Relaxed structures from a DFT study of one CO2 molecule in amorphous TiSi2O6

They can include metastable forms, forms that only their symmetry keeps from distorting, and reference structures, such as a clean host or a free molecule. Many lattices were held, and may come from another functional. Learned potentials proposed many of the starting structures, and made any amorphous part.

A cell of the film with one added CO2 (1 C, 74 O, 24 Si and 12 Ti atoms), relaxed in r2SCAN+rVV10:
111
Lattice="11.795 0.0352 -0.0403 0.0325 11.7829 0.3446 -0.0397 0.3433 11.582" pbc="T T T"
O 5.934 0.817 0.164
Si 5.579 5.553 0.357
Si 4.376 0.488 0.526
O 3.571 1.871 0.47
Si 7.381 0.38 0.768
O 10.922 1.554 0.802
Si 9.546 2.371 0.833
Si 0.116 0.22 0.939
O 1.681 4.167 1.043
O 4.579 4.511 1.054
O 3.001 7.294 1.148
O 0.431 7.891 1.094
O 8.266 1.586 1.454
Ti 3.279 3.325 1.497
O 9.659 3.843 1.456
O 6.147 6.557 1.506
O 1.388 0.526 1.906
O 11.06 10.845 1.915
O 10.831 6.072 2.227
O 7.071 11.108 2.295
O 4.476 11.641 2.399
Si 11.738 7.373 2.51
Si 9.713 4.982 2.608
O 8.291 5.702 2.742
O 2.682 9.577 2.771
Ti 2.857 7.823 2.896
Si 6.789 6.239 2.963
O 3.387 2.734 3.148
O 10.887 8.546 3.225
Si 5.792 11.268 3.31
O 1.291 7.032 3.403
Si 11.06 10.15 3.39
Ti 2.167 11.194 3.501
O 5.874 5.131 3.708
O 6.859 7.57 3.904
O 6.018 0.699 4.001
O 10.113 4.261 3.998
O 4.285 7.533 3.957
O 5.561 9.886 4.074
O 0.619 10.551 4.213
O 9.804 10.647 4.251
O 3.072 0.269 4.397
Si 5.563 8.339 4.523
O 7.123 3.051 4.563
O 8.514 0.864 4.907
Ti 3.335 2.04 4.904
Si 7.04 1.494 5
Si 5.962 4.128 4.97
O 1.66 2.585 5.288
O 4.626 3.34 5.376
Si 10.386 4.835 5.474
O 11.257 6.242 5.473
Si 9.347 11.307 5.635
O 2.334 8.508 5.958
O 5.549 8.293 6.139
O 9.066 5.497 6.183
O 6.402 4.988 6.291
O 11.081 3.713 6.386
O 8.37 10.242 6.367
O 6.49 1.419 6.504
O 10.594 11.696 6.585
O 3.711 1.283 6.775
Ti 0.875 2.916 6.848
Ti 10.314 7.109 6.785
C 1.949 7.848 6.841
O 4.301 10.428 7.117
O 8.428 7.706 7.176
O 10.979 8.74 7.254
Ti 7.525 5.848 7.367
Si 5.197 9.144 7.481
Si 8.13 9.277 7.642
Si 11.036 0.347 7.725
O 0.442 1.375 7.706
O 1.562 7.191 7.725
O 2.033 3.958 7.755
Ti 5.509 1.886 7.979
Si 3.799 11.7 7.99
O 6.627 9.519 8.147
O 10.734 6.201 8.264
O 3.863 5.752 8.446
O 9.765 1.008 8.5
O 8.18 4.703 8.648
O 6.374 6.619 8.559
O 4.37 8.27 8.567
O 4.978 0.326 8.687
O 4.476 3.234 8.661
Si 3.264 4.284 8.749
Si 10.767 9.359 8.769
O 9.153 9.649 8.845
O 11.536 10.786 8.88
O 2.495 11.348 8.876
O 7.053 2.083 9.059
Si 4.867 6.818 9.107
Ti 8.537 1.485 9.704
O 11.226 8.313 9.893
Ti 11.065 6.453 10.002
O 2.637 4.324 10.253
O 11.741 4.738 10.445
Ti 8.329 4.801 10.409
Ti 2.098 11.042 10.619
O 9.415 6.186 10.723
O 4.855 6.729 10.724
O 9.074 3.015 10.819
O 1.993 9.253 10.828
O 1.356 6.622 10.872
Si 1.418 4.952 11.095
O 6.8 5.061 11.293
O 0.689 11.93 11.408
O 8.28 12.079 11.405
O 3.58 11.546 11.523
Si 1.708 7.975 11.755

A cell of the film with one added CO2 (1 C, 74 O, 24 Si and 12 Ti atoms), relaxed in r2SCAN+rVV10:
111
Lattice="11.795 0.0352 -0.0403 0.0325 11.7829 0.3446 -0.0397 0.3433 11.582" pbc="T T T"
O 5.926 0.853 0.213
Si 5.588 5.519 0.374
O 3.55 1.904 0.472
Si 4.362 0.526 0.558
Si 7.371 0.43 0.832
O 10.935 1.628 0.84
Si 9.545 2.415 0.849
Si 0.111 0.278 0.948
O 0.389 7.895 1.027
O 1.69 4.151 1.08
O 4.638 4.442 1.087
O 2.964 7.285 1.119
O 9.612 3.918 1.411
O 8.268 1.643 1.489
O 6.11 6.566 1.511
Ti 3.294 3.32 1.568
O 1.368 0.562 1.938
O 11.02 10.912 1.888
O 10.863 6.073 2.235
O 7.053 11.2 2.395
O 4.45 11.686 2.436
Si 11.678 7.445 2.458
Si 9.693 5.03 2.592
O 8.299 5.805 2.737
O 2.711 9.627 2.651
Ti 2.838 7.879 2.84
Si 6.778 6.289 2.964
O 3.47 2.505 3.128
O 10.732 8.585 3.091
Si 11.01 10.165 3.335
O 2.941 5.177 3.431
O 1.215 7.275 3.413
Si 5.746 11.326 3.376
Ti 2.153 11.182 3.484
O 5.904 5.166 3.73
O 6.795 7.627 3.89
O 10.053 4.254 3.963
O 4.193 7.647 4.028
O 5.909 0.747 4.104
O 5.535 9.942 4.137
O 0.609 10.457 4.139
O 9.793 10.674 4.237
O 3.024 0.152 4.466
O 7.142 3.054 4.546
C 2.695 5.347 4.566
Si 5.522 8.388 4.56
O 8.448 0.812 4.909
Ti 3.416 1.936 4.905
Si 7.018 1.516 5.037
Si 5.984 4.129 4.964
O 1.77 2.583 5.279
O 4.628 3.35 5.317
Si 10.374 4.81 5.439
O 11.223 6.23 5.398
Si 9.308 11.272 5.634
O 2.449 5.557 5.681
O 9.086 5.446 6.221
O 5.548 8.289 6.174
O 11.131 3.689 6.298
O 6.417 4.957 6.302
O 8.362 10.168 6.348
O 6.531 1.509 6.562
O 10.536 11.673 6.598
O 3.789 1.262 6.792
Ti 0.907 2.88 6.812
Ti 10.356 7.068 6.772
O 8.459 7.652 7.221
O 11.02 8.697 7.229
O 4.31 10.402 7.179
Ti 7.532 5.815 7.392
Si 5.207 9.115 7.535
O 0.433 1.342 7.639
Si 11.027 0.323 7.72
Si 8.15 9.231 7.653
O 2.004 3.845 7.852
Ti 5.54 1.893 8.046
Si 3.837 11.694 8.034
O 10.901 6.157 8.215
O 6.654 9.476 8.18
O 9.787 0.981 8.547
O 3.771 5.755 8.457
O 6.331 6.546 8.554
O 4.387 8.253 8.629
O 5.016 0.316 8.732
O 4.503 3.258 8.684
O 8.192 4.679 8.673
Si 10.812 9.333 8.736
Si 3.25 4.261 8.788
O 9.198 9.628 8.825
O 11.567 10.766 8.857
O 2.516 11.406 8.916
O 7.073 2.067 9.129
Si 4.831 6.774 9.118
Ti 8.559 1.459 9.757
O 11.282 8.285 9.853
Ti 11.119 6.424 9.973
O 2.658 4.308 10.302
Ti 8.366 4.808 10.429
O 11.752 4.713 10.485
Ti 2.101 11.072 10.645
O 9.448 6.211 10.663
O 4.834 6.65 10.734
O 9.091 3.011 10.826
O 1.99 9.274 10.817
O 1.363 6.602 10.854
Si 1.43 4.928 11.132
O 6.849 5.077 11.325
O 0.694 11.984 11.421
O 8.276 12.09 11.486
O 3.581 11.57 11.558
Si 1.683 7.98 11.715

A cell of the film with one added CO2 (1 C, 74 O, 24 Si and 12 Ti atoms), relaxed in r2SCAN+rVV10:
111
Lattice="11.795 0.0352 -0.0403 0.0325 11.7829 0.3446 -0.0397 0.3433 11.582" pbc="T T T"
O 5.897 0.797 0.178
Si 5.588 5.538 0.354
O 3.523 1.827 0.479
Si 4.348 0.459 0.553
O 10.905 1.506 0.68
Si 7.354 0.406 0.784
Si 9.559 2.369 0.831
Si 0.074 0.167 0.94
O 4.623 4.479 1.075
O 0.572 8.026 1.101
O 1.711 4.19 1.204
O 3.1 7.309 1.152
O 8.224 1.644 1.412
O 9.683 3.866 1.41
Ti 3.318 3.297 1.513
O 6.148 6.573 1.482
O 1.309 0.501 1.947
O 10.96 6.082 2.008
O 10.972 10.853 1.967
O 7.064 11.178 2.36
O 4.455 11.645 2.442
Si 9.793 5.075 2.488
Si 0.013 7.356 2.478
O 8.404 5.862 2.595
O 2.768 9.569 2.829
Si 6.874 6.268 2.902
Ti 2.91 7.814 2.908
O 3.469 2.665 3.138
O 10.14 1.853 3.233
O 10.849 8.473 3.152
O 1.322 7.04 3.383
Si 11.034 10.065 3.396
Si 5.769 11.277 3.359
Ti 2.15 11.174 3.523
O 6.085 5.059 3.629
C 11.03 1.621 3.947
O 10.19 4.472 3.93
O 6.874 7.568 3.885
O 4.289 7.518 4.042
O 5.927 0.687 4.104
O 5.573 9.871 4.09
O 0.625 10.41 4.182
O 9.814 10.502 4.338
O 2.969 0.279 4.444
O 7.285 2.944 4.546
Si 5.594 8.325 4.55
O 0.107 1.311 4.706
Ti 3.476 2.043 4.919
Si 6.152 4.072 4.903
O 8.422 0.626 4.985
Si 7.039 1.425 5.064
O 4.81 3.295 5.3
O 1.989 2.89 5.424
Si 10.473 4.92 5.444
O 11.37 6.296 5.559
Si 9.283 11.095 5.723
O 11.14 3.696 6.242
O 6.562 4.939 6.215
O 9.177 5.53 6.231
O 5.635 8.286 6.167
O 8.326 10.002 6.419
O 6.537 1.468 6.582
O 10.481 11.516 6.71
O 3.816 1.252 6.776
Ti 0.901 2.898 6.833
Ti 10.428 7.06 6.926
O 4.365 10.392 7.164
Ti 7.568 5.799 7.403
O 8.508 7.591 7.429
O 11.032 8.707 7.385
Si 5.226 9.081 7.529
O 0.432 1.304 7.582
Si 11.026 0.301 7.763
Si 8.143 9.166 7.792
Ti 5.513 1.905 8.039
O 1.851 3.867 8.006
Si 3.862 11.681 8.012
O 6.634 9.398 8.284
O 10.976 6.143 8.362
O 9.798 1.026 8.55
O 3.671 5.72 8.52
O 6.258 6.44 8.495
O 4.346 8.197 8.554
O 5.022 0.321 8.728
O 4.4 3.218 8.706
O 8.239 4.673 8.668
Si 3.161 4.228 8.88
Si 10.796 9.356 8.878
O 9.179 9.661 8.937
O 2.535 11.379 8.882
O 11.565 10.785 8.977
O 7.048 2.116 9.12
Si 4.783 6.733 9.092
Ti 8.537 1.484 9.735
O 11.237 8.311 10.011
Ti 11.102 6.446 10.119
O 2.625 4.277 10.422
Ti 8.355 4.794 10.435
Ti 2.118 11.002 10.607
O 11.718 4.738 10.659
O 9.401 6.214 10.718
O 4.84 6.674 10.712
O 2.106 9.2 10.742
O 9.087 3.017 10.812
O 1.386 6.605 10.958
Si 1.414 4.943 11.254
O 6.819 5.056 11.297
O 8.252 12.075 11.428
O 0.697 11.809 11.455
O 3.574 11.495 11.559
Si 1.814 7.991 11.753

A cell of the film with one added CO2 (1 C, 74 O, 24 Si and 12 Ti atoms), relaxed in r2SCAN+rVV10:
111
Lattice="11.795 0.0352 -0.0403 0.0325 11.7829 0.3446 -0.0397 0.3433 11.582" pbc="T T T"
O 5.915 0.888 0.236
O 3.534 1.92 0.444
Si 5.581 5.594 0.369
Si 4.346 0.548 0.506
O 10.916 1.636 0.803
Si 0.057 0.259 0.918
Si 7.348 0.41 0.855
Si 9.511 2.4 0.866
O 0.456 7.928 0.993
O 1.678 4.262 1.076
O 4.616 4.522 1.07
O 3 7.207 1.067
O 9.572 3.907 1.418
O 8.269 1.591 1.532
Ti 3.271 3.381 1.473
O 6.1 6.624 1.519
O 1.382 0.518 1.827
O 10.935 10.957 1.931
O 10.902 6.056 2.113
Si 11.734 7.409 2.398
O 6.997 11.155 2.384
O 4.4 11.683 2.386
Si 9.707 5.073 2.54
O 2.901 9.544 2.526
O 8.337 5.895 2.663
Ti 2.892 7.808 2.798
Si 6.811 6.328 2.95
O 10.759 8.533 3.027
O 3.4 2.767 3.11
O 1.271 7.165 3.338
Si 11.089 10.096 3.308
Ti 2.314 11.154 3.266
Si 5.688 11.31 3.354
O 6 5.153 3.71
O 10.055 4.356 3.942
O 6.816 7.656 3.894
O 0.813 10.262 3.866
O 5.842 0.769 4.036
O 4.229 7.543 3.994
O 5.445 9.93 4.116
O 3.002 0.281 4.273
O 10.056 10.558 4.441
O 7.207 3.008 4.511
Si 5.502 8.369 4.542
O 8.381 0.658 4.708
O 0.149 0.847 4.69
Ti 3.423 2.041 4.845
Si 6.072 4.109 4.939
Si 7.014 1.463 4.964
O 4.735 3.306 5.315
O 1.863 2.74 5.375
Si 10.378 4.912 5.412
O 11.227 6.329 5.41
Si 9.26 11.216 5.657
C 0.688 11.819 5.714
O 9.091 5.53 6.208
O 5.516 8.295 6.155
O 11.106 3.77 6.264
O 6.488 4.906 6.298
O 8.278 10.096 6.294
O 1.168 11.044 6.443
O 6.573 1.422 6.504
O 3.768 1.242 6.694
Ti 0.854 2.968 6.825
Ti 10.343 7.141 6.791
O 10.229 11.752 6.823
O 4.243 10.394 7.142
O 8.439 7.663 7.283
O 10.967 8.786 7.259
Ti 7.543 5.821 7.406
Si 5.156 9.123 7.508
O 0.316 1.436 7.66
Si 8.089 9.243 7.66
Si 10.916 0.422 7.851
Ti 5.482 1.913 7.915
O 1.885 3.999 7.866
Si 3.79 11.705 7.977
O 10.895 6.226 8.23
O 6.591 9.495 8.176
O 3.739 5.768 8.482
O 6.293 6.545 8.517
O 4.984 0.349 8.65
O 4.382 3.231 8.592
O 4.339 8.26 8.599
O 9.762 1.127 8.736
O 8.222 4.727 8.707
Si 3.186 4.283 8.781
Si 10.74 9.414 8.766
O 9.121 9.701 8.825
O 11.482 10.849 8.938
O 2.483 11.466 8.9
O 6.958 2.144 9.062
Si 4.808 6.796 9.103
Ti 8.401 1.519 9.792
O 11.213 8.359 9.877
Ti 11.091 6.499 9.986
O 2.614 4.299 10.311
O 11.699 4.767 10.507
Ti 8.369 4.859 10.469
Ti 2.071 11.08 10.612
O 9.429 6.276 10.698
O 4.843 6.719 10.72
O 1.358 6.64 10.781
O 2.05 9.276 10.775
O 8.983 3.024 10.871
Si 1.391 4.976 11.113
O 6.836 5.14 11.33
O 0.624 11.924 11.396
O 3.562 11.602 11.505
O 8.204 12.08 11.481
Si 1.739 7.984 11.674

A cell of the film with one added CO2 (1 C, 74 O, 24 Si and 12 Ti atoms), relaxed in r2SCAN+rVV10:
111
Lattice="11.7657 0.1765 -0.2044 0.1759 11.9293 0.0032 -0.2019 0.0015 11.8138" pbc="T T T"
O 9.02 7.458 0.312
Si 7.572 8.277 0.405
O 11.72 0.584 0.451
O 7.027 2.146 0.506
O 10.204 10.552 0.576
O 3.573 2.429 0.741
O 9.721 2.531 0.843
Si 4.771 7.423 1.055
O 6.398 7.411 1.085
O 7.587 9.718 1.133
O 4.247 8.95 1.165
Ti 11.556 2.219 1.267
Ti 2.9 10.126 1.38
Si 8.332 2.073 1.47
Ti 8.931 10.69 1.804
O 8.348 0.459 1.899
O 1.452 9.243 2.049
Si 2.876 2.932 2.107
O 2.627 4.549 2.065
O 11.235 4.561 2.206
O 1.46 2.232 2.317
O 4.221 6.618 2.325
O 3.523 11.437 2.457
O 8.041 2.918 2.83
O 11.075 8.236 2.928
Si 2.951 5.843 2.956
O 10.927 1.682 3.076
O 1.653 6.813 3.063
O 4.001 2.636 3.243
Si 0.933 8.252 3.212
C 11.175 4.875 3.331
O 9.001 9.788 3.572
O 6.23 10.907 3.622
O 8.824 7.179 3.87
Si 9.883 8.394 4.01
Ti 4.439 11.226 3.979
Si 7.818 2.372 4.334
O 6.302 1.852 4.43
O 11.116 5.204 4.45
Si 10.506 1.189 4.524
O 3.35 5.404 4.45
Si 4.727 2.184 4.606
O 8.855 1.163 4.664
O 1.19 8.948 4.667
O 3.885 9.683 4.665
Ti 7.388 10.134 4.686
O 11.119 11.536 4.787
O 5.964 5.643 4.853
Ti 7.377 6.801 4.975
O 4.079 0.758 5.054
O 6.786 8.503 5.134
O 8.107 3.582 5.383
Si 4.569 5.025 5.44
O 10.455 8.771 5.488
O 4.632 3.419 5.647
O 11.055 2.051 5.803
Ti 0.112 9.989 5.821
Ti 2.947 9.32 6.201
O 7.411 11.032 6.227
O 8.285 6.274 6.411
O 1.679 10.591 6.473
O 2.464 7.65 6.749
Ti 8.535 4.52 6.847
O 4.205 5.671 6.87
O 10.296 4.259 7.278
O 1.568 5.242 7.379
O 4.17 9.75 7.437
Si 2.829 6.259 7.499
O 10.954 6.874 7.55
O 8.566 9.067 7.483
Ti 10.926 2.236 7.623
O 11.477 9.892 7.691
Si 7.755 10.452 7.716
Ti 10.229 8.46 7.883
O 11.407 0.548 8.091
O 7.266 4.398 8.114
Ti -0.037 5.12 8.213
O 9.255 2.104 8.362
O 8.661 11.536 8.476
O 6.452 10.182 8.574
O 0.344 3.022 8.93
Si 4.92 9.851 8.863
Si 0.279 10.902 8.925
O 3.137 6.501 9.068
O 1.876 10.888 9.087
Si 8.558 0.986 9.317
Si 7.066 5.186 9.516
O 5.728 6.072 9.513
O 8.391 6.118 9.734
O 9.94 8.236 9.67
O 4.707 8.494 9.688
O 7.113 1.548 9.754
O 4.371 11.065 9.775
Si 4.426 6.929 9.928
O 0.222 5.207 10.012
O 11.414 10.798 10.18
Si 2.882 11.496 10.199
O 2.644 1.163 10.314
Si 0.761 3.697 10.414
O 4.865 2.604 10.477
O 2.397 3.714 10.455
Si 8.732 7.524 10.461
O 7.335 8.425 10.576
O 9.393 0.63 10.653
O 7.017 4.084 10.679
Si 6.44 2.577 10.814
Si 3.33 2.487 10.955
Si 10.697 11.636 11.364
O 4.084 6.723 11.498
O 2.426 10.836 11.598
O 0.14 3.035 11.718

A cell of the film with one added CO2 (1 C, 74 O, 24 Si and 12 Ti atoms), relaxed in r2SCAN+rVV10:
111
Lattice="11.7657 0.1765 -0.2044 0.1759 11.9293 0.0032 -0.2019 0.0015 11.8138" pbc="T T T"
O 9.004 7.467 0.327
O 11.72 0.604 0.423
Si 7.56 8.296 0.389
O 7.017 2.124 0.497
O 11.677 6.281 0.618
O 10.183 10.582 0.559
O 3.59 2.484 0.75
O 9.706 2.53 0.843
Si 4.759 7.411 1.056
O 6.385 7.421 1.053
O 7.57 9.735 1.119
O 4.222 8.929 1.207
Ti 11.541 2.211 1.289
C 11.446 5.426 1.37
Ti 2.896 10.13 1.393
Si 8.317 2.072 1.47
Ti 8.921 10.694 1.799
O 8.335 0.459 1.91
Si 2.866 2.945 2.116
O 2.576 4.559 2.093
O 11.216 4.573 2.147
O 1.435 9.28 2.07
O 1.462 2.213 2.29
O 4.247 6.571 2.321
O 3.54 11.449 2.448
O 8.015 2.92 2.824
O 11.088 8.229 2.943
O 10.929 1.623 3.046
Si 2.961 5.844 2.977
O 1.699 6.854 3.09
Si 0.942 8.271 3.227
O 3.983 2.653 3.26
O 8.995 9.765 3.558
O 6.232 10.886 3.626
O 8.853 7.151 3.898
Si 9.89 8.386 4.016
Ti 4.445 11.228 3.975
Si 7.805 2.374 4.329
O 6.292 1.842 4.424
Si 10.503 1.181 4.512
O 3.367 5.399 4.465
Si 4.72 2.183 4.612
O 8.855 1.177 4.655
O 1.188 8.962 4.687
O 3.875 9.69 4.66
Ti 7.39 10.101 4.682
O 11.101 11.529 4.793
O 5.981 5.623 4.857
Ti 7.401 6.769 4.994
O 4.072 0.756 5.054
O 6.798 8.47 5.143
O 8.079 3.572 5.397
Si 4.586 5.017 5.452
O 10.448 8.778 5.495
O 4.638 3.41 5.663
O 11.071 2.048 5.777
Ti 0.103 9.995 5.836
Ti 2.936 9.326 6.196
O 7.438 11.006 6.216
O 8.289 6.237 6.441
O 1.671 10.599 6.485
O 2.472 7.648 6.734
Ti 8.525 4.479 6.873
O 4.226 5.675 6.878
O 10.313 4.258 7.231
O 1.586 5.238 7.357
O 4.159 9.748 7.436
Si 2.841 6.261 7.49
O 10.966 6.872 7.525
O 8.572 9.056 7.519
Ti 10.928 2.232 7.595
O 11.479 9.884 7.699
Si 7.76 10.446 7.718
Ti 10.239 8.449 7.898
O 11.384 0.54 8.07
O 7.258 4.389 8.148
Ti -0.024 5.115 8.181
O 9.24 2.12 8.313
O 8.654 11.546 8.468
O 6.443 10.194 8.56
O 0.335 3.003 8.922
Si 4.914 9.859 8.858
Si 0.272 10.906 8.922
O 3.137 6.513 9.059
O 1.867 10.912 9.09
Si 8.555 1.007 9.29
Si 7.059 5.191 9.541
O 5.726 6.084 9.533
O 7.114 1.572 9.735
O 9.971 8.206 9.685
O 4.71 8.504 9.694
O 8.392 6.111 9.763
O 4.365 11.075 9.768
Si 4.418 6.94 9.931
O 0.229 5.203 9.97
O 11.4 10.804 10.173
Si 2.878 11.496 10.21
O 2.636 1.159 10.36
Si 0.752 3.695 10.4
O 2.388 3.708 10.441
O 4.858 2.599 10.468
Si 8.745 7.522 10.473
O 9.402 0.666 10.622
O 7.359 8.444 10.56
O 7 4.091 10.709
Si 6.432 2.578 10.812
Si 3.328 2.497 10.963
Si 10.686 11.659 11.347
O 4.055 6.733 11.495
O 2.429 10.806 11.596
O 0.118 3.089 11.726

A cell of the film with one added CO2 (1 C, 74 O, 24 Si and 12 Ti atoms), relaxed in r2SCAN+rVV10:
111
Lattice="11.7657 0.1765 -0.2044 0.1759 11.9293 0.0032 -0.2019 0.0015 11.8138" pbc="T T T"
O 1.499 7.374 0.004
O 11.734 0.474 0.401
O 10.044 10.593 0.359
O 7.076 2.143 0.485
O 8.913 7.597 0.635
Si 7.45 8.382 0.561
O 3.573 2.518 0.769
O 9.761 2.595 0.874
Si 4.742 7.362 1.109
O 7.397 9.91 1.083
Ti 11.566 2.09 1.24
O 6.342 7.518 1.326
O 4.077 8.812 1.338
Ti 2.88 10.138 1.414
Si 8.362 2.121 1.476
Ti 8.87 10.732 1.693
O 8.389 0.505 1.9
Si 2.808 2.921 2.127
O 2.396 4.5 2.135
O 4.219 6.348 2.219
O 1.379 9.433 2.158
O 1.446 2.107 2.292
O 3.664 11.475 2.353
O 8.022 2.954 2.828
O 11.091 8.181 2.824
Si 2.885 5.797 2.942
O 10.911 1.546 2.999
O 1.735 6.921 2.985
Si 0.924 8.289 3.207
O 3.939 2.68 3.263
O 8.962 9.71 3.37
O 8.8 7.105 3.768
Si 9.856 8.331 3.847
O 6.269 10.911 3.759
Ti 4.457 11.236 3.952
Si 7.78 2.382 4.321
O 6.261 1.865 4.39
Si 10.47 1.131 4.468
O 3.29 5.408 4.451
O 8.825 1.177 4.629
Si 4.689 2.197 4.601
O 3.769 9.721 4.562
O 1.13 8.86 4.722
Ti 7.496 10.052 4.671
O 5.918 5.644 4.816
O 11.024 11.479 4.768
Ti 7.386 6.742 4.913
O 4.045 0.764 5.028
O 6.835 8.453 5.132
O 10.349 8.774 5.321
O 8.041 3.556 5.413
Si 4.529 5.034 5.419
O 4.606 3.427 5.649
Ti 11.746 10.09 5.607
O 11.071 2.027 5.701
Ti 2.878 9.383 6.148
O 7.79 10.839 6.239
O 8.285 6.214 6.352
O 1.583 10.595 6.423
Ti 8.578 4.497 6.841
O 4.175 5.68 6.851
O 2.516 7.736 6.857
O 10.383 4.286 7.13
O 4.178 9.921 7.288
O 1.525 5.358 7.408
Ti 10.946 2.263 7.505
Si 2.846 6.307 7.533
O 11.44 9.93 7.642
O 10.822 6.883 7.762
Si 7.907 10.373 7.794
O 8.78 9.003 7.868
O 11.453 0.608 8.025
O 9.244 2.119 8.166
O 7.479 4.436 8.255
Ti -0.045 5.123 8.255
Ti 10.409 8.466 8.405
O 6.486 10.138 8.456
O 8.662 11.555 8.568
Si 4.928 9.913 8.713
Si 0.309 10.944 8.82
O 0.296 3.067 8.906
O 1.894 10.91 9.038
O 3.215 6.427 9.108
Si 8.594 1.08 9.247
O 5.859 6.196 9.383
O 4.656 8.541 9.5
Si 7.122 5.232 9.612
O 0.863 8.067 9.63
O 7.178 1.678 9.713
O 4.403 11.102 9.684
Si 4.535 6.983 9.855
O 0.265 5.191 10.063
O 8.444 6.064 10.086
O 11.372 10.805 10.052
O 10.022 8.162 10.158
Si 2.908 11.423 10.191
O 2.402 3.626 10.401
Si 0.766 3.653 10.413
O 9.524 0.827 10.546
O 2.594 1.065 10.472
O 4.845 2.436 10.49
O 6.798 4.147 10.744
C 1.067 7.698 10.728
O 7.279 8.35 10.727
Si 6.412 2.582 10.819
Si 8.711 7.491 10.788
Si 3.314 2.422 10.988
Si 10.67 11.659 11.241
O 4.282 6.801 11.438
O 2.486 10.601 11.515
O 0.163 2.973 11.716

A cell of the film with one added CO2 (1 C, 74 O, 24 Si and 12 Ti atoms), relaxed in r2SCAN+rVV10:
111
Lattice="11.7657 0.1765 -0.2044 0.1759 11.9293 0.0032 -0.2019 0.0015 11.8138" pbc="T T T"
O 8.915 7.392 0.206
Si 7.504 8.265 0.338
O 11.615 0.55 0.385
O 7.019 2.08 0.402
O 10.145 10.484 0.482
O 3.46 2.427 0.693
O 9.67 2.572 0.819
O 6.279 7.408 0.943
Si 4.65 7.483 1
O 4.212 9.033 1.092
Ti 11.487 2.169 1.214
O 7.572 9.644 1.172
Ti 2.856 10.2 1.313
Si 8.295 2.01 1.399
O 5.782 4.45 1.487
O 8.357 0.399 1.804
Ti 8.938 10.629 1.777
O 2.612 4.598 2.009
O 1.437 9.286 1.971
Si 2.795 2.971 2.062
C 6.58 4.994 2.125
O 1.351 2.321 2.277
O 4.146 6.715 2.32
O 3.443 11.477 2.438
O 7.914 2.814 2.761
O 7.393 5.571 2.751
Si 2.881 5.888 2.927
O 11.057 8.416 2.882
O 10.846 1.643 3.007
O 1.587 6.862 3.011
O 3.898 2.624 3.207
Si 0.919 8.323 3.157
O 6.17 10.9 3.512
O 8.962 9.814 3.595
O 8.955 7.192 3.904
Ti 4.395 11.225 3.933
Si 9.908 8.456 4.019
Si 7.723 2.318 4.291
O 6.192 1.856 4.418
O 3.257 5.427 4.42
Si 10.431 1.188 4.472
O 8.777 1.124 4.61
Si 4.608 2.173 4.583
O 1.216 9.01 4.61
O 3.898 9.67 4.63
Ti 7.266 10.034 4.577
Ti 7.354 6.656 4.73
O 11.098 11.559 4.753
O 5.843 5.585 4.901
O 6.712 8.35 4.859
O 3.99 0.735 5.024
O 8.031 3.548 5.307
Si 4.438 5.003 5.445
O 10.51 8.812 5.489
O 4.462 3.39 5.633
O 10.954 2.073 5.745
Ti 0.132 10.036 5.784
Ti 2.924 9.305 6.148
O 7.225 10.926 6.127
O 8.188 6.216 6.251
O 1.705 10.621 6.434
O 2.365 7.656 6.701
Ti 8.411 4.506 6.777
O 4.057 5.631 6.877
O 10.183 4.267 7.226
O 1.427 5.266 7.359
O 8.509 9.059 7.364
O 4.133 9.687 7.412
Si 2.697 6.271 7.477
O 10.83 6.877 7.502
Ti 10.838 2.253 7.568
O 11.468 9.916 7.631
Si 7.661 10.421 7.615
Ti 10.183 8.498 7.787
O 11.349 0.571 8.031
O 7.113 4.426 8.03
Ti 11.597 5.303 7.993
O 9.173 2.103 8.313
O 8.566 11.546 8.325
O 6.408 10.137 8.54
Si 4.876 9.812 8.837
O 0.244 3.04 8.892
Si 0.243 10.93 8.863
O 3.003 6.533 9.043
O 1.838 10.936 9.031
Si 8.459 0.958 9.226
Si 6.957 5.187 9.452
O 5.576 6 9.575
O 8.248 6.179 9.599
O 9.852 8.272 9.58
O 7.009 1.524 9.654
O 4.658 8.462 9.675
O 4.332 11.043 9.73
Si 4.292 6.915 9.922
O 0.106 5.211 9.997
O 11.363 10.8 10.104
Si 2.857 11.54 10.129
O 2.657 1.21 10.2
Si 0.671 3.706 10.38
O 2.309 3.74 10.416
Si 8.639 7.556 10.356
O 4.819 2.696 10.47
O 7.282 8.509 10.524
O 9.279 0.574 10.573
O 7.046 4.057 10.597
Si 6.403 2.575 10.738
Si 3.274 2.533 10.907
Si 10.604 11.598 11.283
O 3.886 6.759 11.486
O 2.373 10.943 11.546
O 0.06 3.023 11.681
